DFT results

underdense amorphous InGaZnO4 of density 4.75 g/cm³, O atom (bonded to 3 In and 1 Zn; 3.38 Å from the defect) at an O vacancy holding one H (charge -1; as H on metal; the missing O was bonded to 1 In, 1 Ga and 1 Zn; nearest metals In at 1.7 Å, Zn at 1.8 Å, Ga at 2.3 Å, In at 3.7 Å and In at 4.2 Å) by LAK on r2SCAN geometries (remark: such values missed their lab check; a learned potential made the glass; metals trap two of the electrons, and in HSE06 such forms are almost never as stable as charge +1) -> quadrupole coupling C_Q of ¹⁷O 2.16 MHz